According to PET-MAD-S 1.6 (machine-learned potential), WNi3Zn2 (space group P4/mmm, #123) has a cell volume per atom of 12 Å3/atom.
At the HSE06 hybrid DFT level, the (11-20) surface of KTlI2 (space group R-3m) (9.8 Å film) shows a calculated minimum direct energy gap of 3.833 eV.
At the r2SCAN meta-GGA level, Ta3MoGa2C2 (space group P3m1, #156) shows a mean density of states in a window of roughly ±0.4 eV centred on E_F of 0.390 states/eV per atom.
At the r2SCAN meta-GGA level, W2ReMoSn2 (space group Cmcm, #63) shows a crystallographic density D_x of 13.32 g/cm³, a mean distance to the closest neighbouring atom of 2.731 Å, a unit-cell edge length a of 4.482 Å, a lattice parameter b of 22.01 Å, a lattice parameter c of 4.483 Å and a mean separation ⟨d⟩ between molybdenum and its 13 closest neighbors of 2.921 Å.
According to HSE06 hybrid DFT, h-YInO3 (remark: doubtful: it includes the strain energy of another functional's geometry) has an E_f of -2.7 eV atom⁻¹.
According to GGA-PBEsol, Zn substituting for Al in Ba2Al (space group I4/mmm) (1 in 9) has a mean density of states in a window of roughly ±0.4 eV centred on E_F of 0.879 states/eV per atom.
According to HSEsol, a slab model of the (001) surface of GeO2 (approximately 10 Å thick, with Te on the outermost O sites) has an EA of 3.7 eV.
According to GGA-PBEsol, Ag3AsS3 (space group R3c) has a hole effective mass m_h* harmonically averaged over directions of 0.478 m_0.
At the DFT-LDA level, a (010)-oriented YRhGa surface (space group Pnma, #62) (thickness t = 6.4 Å) shows a calculated VBM–CBM gap of 0.0 eV.
According to HSE06 hybrid DFT, a neutral Ge vacancy in Si3C2Ge (space group P-4m2) (48-atom cell) (remark: doubtful) has a mean density of states in a window of roughly ±0.4 eV centred on E_F of 0.136 states/eV per atom.
According to SevenNet-l3i5 (machine-learned potential), Ag on the Mg site (Ag(Mg)) (site 2 of 2) in Mg2Zn3SSe4 (space group R3m, #160) (site fraction 1/8) has a substitution energy E_sub of 2.8 eV.
At the TASK level, KSrRhH6 (space group F-43m, #216) shows a calculated largest gap near E_F of 4.070 eV and a calculated energy gap between occupied and unoccupied states of 4.070 eV.